Calculated properties

At the HSEsol level, triclinic ordered CdAs1.25P0.75 [No. 1] (remark: doubtful: it includes the strain energy of another functional's geometry) shows an energy of mixing ΔE_mix (reference states: CdP2 and CdAs2, both in space group Pna21) of 20.64 meV per atom.